Simulation summary

cesium rhenium fluoride Cs2ReF6 (P-3m1, no. 164), biaxial ε∥ = -1.5%, (0001) plane by DFT-r2SCAN → (0001) out-of-plane strain 1.801 %
ordered In0.625Al0.375P0.5Sb0.5 (R3m, no. 160), biaxial ε∥ = +1.6%, (0001) plane by DFT-r2SCAN → (0001) out-of-plane strain -0.855 %
tin selenide Sn5Se6 (R-3m, no. 166), biaxial ε∥ = -1%, (0001) plane by r²SCAN+rVV10 → (0001) out-of-plane strain 1.212 %
AsGa3N5Sb3 (P3m1, no. 156), biaxial ε∥ = -0.5%, (0001) plane by r²SCAN+D3(BJ) → (0001) out-of-plane strain 0.267 %
BBe2HO3 (R-3c, no. 167), biaxial ε∥ = +3%, (0001) plane by DFT-HSE06 → (0001) out-of-plane strain -2.276 %
lead selenide Pb2Se3 (R-3c, no. 167), biaxial ε∥ = +0.5%, (0001) plane by r²SCAN+rVV10 → (0001) out-of-plane strain -0.670 %
As7B3Ga4 (R3m, no. 160), biaxial ε∥ = -2%, (0001) plane by DFT-HSE06 → (0001) out-of-plane strain 0.731 %
Au4In3Sb3 (P3m1), +1% biaxial strain in the (0001) plane by DFT-r2SCAN → (0001) out-of-plane strain -1.072 %
W2Co3Ni3 (R32), +1.5% biaxial strain in the (0001) plane by DFT-r2SCAN → (0001) out-of-plane strain -1.442 %
Hf-W compound Hf2W7 (P-3m1, no. 164), biaxial ε∥ = -3%, (0001) plane by DFT-r2SCAN → (0001) out-of-plane strain 3.742 %
Ta-Ni-Ga compound TaNiGa (P-62m, no. 189), biaxial ε∥ = -1%, (0001) plane by DFT-r2SCAN → (0001) out-of-plane strain 1.262 %
Al6As7B (R3m, no. 160), biaxial ε∥ = +1.5%, (0001) plane by DFT-HSE06 → (0001) out-of-plane strain -0.693 %
AgINi2O6 (R3, no. 146), biaxial ε∥ = -1%, (0001) plane by DFT-HSE06 (remark: not the ground state) → (0001) out-of-plane strain 0.861 %
Mg-Ir-Pt-Al compound Mg4IrPtAl2 (P-6m2, no. 187), biaxial ε∥ = -2%, (0001) plane by DFT-r2SCAN → (0001) out-of-plane strain 1.510 %
hexagonal SnTi3, biaxial ε∥ = -1%, (0001) plane by DFT-r2SCAN → (0001) out-of-plane strain 0.604 %
cobalt platinum germanide Co6PtGe4 (P3m1, no. 156), biaxial ε∥ = -1.5%, (0001) plane by DFT-PBEsol → (0001) out-of-plane strain 1.903 %
Al2GeMgO6 (P-3m1, no. 164), biaxial ε∥ = -1.6%, (0001) plane by HSE06+D3 → (0001) out-of-plane strain 1.297 %
KNa2YCl6 (R3), -3% biaxial strain in the (0001) plane by DFT-HSE06 → (0001) out-of-plane strain 2.987 %
ordered Sb2S0.5Se1.5Te (R3m, no. 160), biaxial ε∥ = -3%, (0001) plane by HSE06+D3 → (0001) out-of-plane strain 2.918 %
BC2V6 (R-3), -0.5% biaxial strain in the (0001) plane by DFT-r2SCAN → (0001) out-of-plane strain 0.207 %
ordered In0.125Ga0.875Se0.875S0.125 (P3m1, no. 156), biaxial ε∥ = +2%, (0001) plane by r²SCAN+D3(BJ) → (0001) out-of-plane strain -1.172 %
Ga2InSe2Te (P3m1, no. 156), biaxial ε∥ = +2%, (0001) plane by HSE06+D3 → (0001) out-of-plane strain -1.517 %
In2GaAlP4 (R3m), -0.8% biaxial strain in the (0001) plane by DFT-r2SCAN → (0001) out-of-plane strain 0.430 %
cadmium aluminum tin oxide CdAl2SnO6 (P-3m1, no. 164), biaxial ε∥ = -1%, (0001) plane by r²SCAN+D3(BJ) → (0001) out-of-plane strain 2.238 %
cadmium zinc selenide CdZn6Se7 (R3m, no. 160), biaxial ε∥ = +0.75%, (0001) plane by DFT-HSE06 → (0001) out-of-plane strain -0.476 %
Fe-In compound Fe2In3 (P-3m1, no. 164), biaxial ε∥ = +2%, (0001) plane by DFT-PBEsol → (0001) out-of-plane strain -0.682 %
magnesium vanadium bromide MgVBr6 (R-3, no. 148), biaxial ε∥ = -3%, (0001) plane by DFT-r2SCAN → (0001) out-of-plane strain 1.958 %
silver tungsten bromide Ag2WBr6 (R-3, no. 148), biaxial ε∥ = +1.5%, (0001) plane by r²SCAN+rVV10 → (0001) out-of-plane strain -1.052 %
Ni-Co-Cu-In compound Ni2CoCuIn2 (P3m1, no. 156), biaxial ε∥ = +1.5%, (0001) plane by DFT-PBEsol → (0001) out-of-plane strain -0.851 %
Ce2O2S (P-3m1, no. 164), biaxial ε∥ = +3%, (0001) plane by DFT-PBEsol → (0001) out-of-plane strain -2.297 %
F2O6P2Si (P-3, no. 147), biaxial ε∥ = +1.5%, (0001) plane by HSE06+D3 → (0001) out-of-plane strain -1.852 %
2H-NbS2, biaxial ε∥ = +0.75%, (0001) plane by r²SCAN+D3(BJ) → (0001) out-of-plane strain -0.338 %